Simulation summary

Crystal & Case & Method & Remark & ¹⁷O quadrupolar coupling constant C_Q [MHz] \\
\hline
a-InGaZnO$_4$ obtained at a quenching rate of 270 K ps⁻¹ & O atom (bonded to 2 Ga and 1 Zn at 1.84 to 1.95 Å), defect-free, melt-quenched sample 1 & r2SCAN with semicore states & such values missed their lab check; a learned potential made the glass & 4.20 \\